Computed values

Crystal  Symmetry  Case  Method  Result
Sr7Mn4O15  P2_1/c, #14  element: O, face: (0 1 0)  r2SCAN+U  formation energy of a surface O vacancy 1.86 eV
ZrMnSi2  Immm, #71  -  r2SCAN  elastic shear modulus 111 GPa; Young's modulus E 261 GPa
Hf5Al3N  P6_3/mcm, #193  O interstitial  r2SCAN  binding energy of an extra oxygen atom to the host lattice 3.92 eV; volume change on inserting one O atom 2.6 Å^3; M_tot(host cell + one O atom) − M_tot(host cell) 0.00 μ_B
CaLaIn  P6_3/mmc, #194  -  r2SCAN  bulk elastic modulus 40 GPa
antiperovskite Cr3GaN  -  (111)-oriented surface, non-spin-polarized  PBEsol  surface energy σ 2.49 J/m2
Li3Al2VO6  C2/m  -  HSE06  computed minimum direct band gap 3.23 eV
TiZn2Al  P4/mmm, #123  (111)-oriented surface  r2SCAN  electron work function 4.28 eV
Rh2ZnGa  P4/mmm  (103) surface  r2SCAN  electron work function 4.48 eV